Calculated properties

Ti24Li11N36 in Cmmm; DFT (r2SCAN); formation energy -1.59 eV/atom
RbHfON in R3m; r2SCAN+rVV10; formation energy -2.12 eV/atom
cesium tungstate in Pnma; r2SCAN+rVV10; formation energy -2.41 eV/atom
Mn2CoGa in P4/nmm; DFT (r2SCAN); formation energy -0.26 eV/atom
InCd3MgLiO6 in Fdd2; DFT (r2SCAN); formation energy -1.74 eV/atom
LuV31C31H in Cm; DFT (r2SCAN); formation energy -0.53 eV/atom
Nb18Mg7O36 in Pm; DFT (r2SCAN); formation energy -2.68 eV/atom
Ba2HfS5 in P-1; DFT (r2SCAN); formation energy -1.92 eV/atom